Crystal & Space group & Theory & Result \\
\hline
NbTi$_3$ & No. 139 & r2SCAN & abs. cross section per particle volume (small sphere in water, 400–700 nm) 14 μm²/μm³; abs. cross section per particle volume (small sphere in water, 700–1350 nm) 5.0 μm²/μm³ \\
K3BeH5 & I4/mcm & r2SCAN & K 3p orbital occupancy per atom 6.0; occupied K 3p band center relative to the valence band maximum -12.99 eV; H 1s orbital occupancy per atom 1.3; occupied H 1s band center relative to the valence band maximum -1.51 eV \\
Ca3In2N4 & C2/c & r2SCAN & CBM effective mass 0.22 m₀ \\
Mg5InGa & C2/c & r2SCAN & hyperbolic window width 0.00 eV; ⟨ε$_2$^inter⟩ (800–2500 nm) 62 \\